We ran r²SCAN on HSE06 geometries on the zirconium–magnesium complex (Zr(Al)–Mg(Al)) in 2H-AlN (charge -1, spin 1/2, about Cs symmetry, nucleus: N with 3 Al at 1.84 to 1.88 Å and 1 Zr at 2.13 Å, 2.13 Å from the atom with the most spin, mean of 2 alike) and found that its ¹⁴N nuclear quadrupole coupling constant is -0.70 MHz and its net spin within the atom's Voronoi cell is 0.048 electrons.